[r2SCAN+D3(BJ)] orthorhombic CsNa₂H₃ in Immm: hole mass (harmonic mean over directions) = 1.087 m_e
[GGA-PBEsol] NaLiCdSiS2Se2 in P1 (remark: doubtful): hole mass (harmonic mean over directions) = 1.174 m_e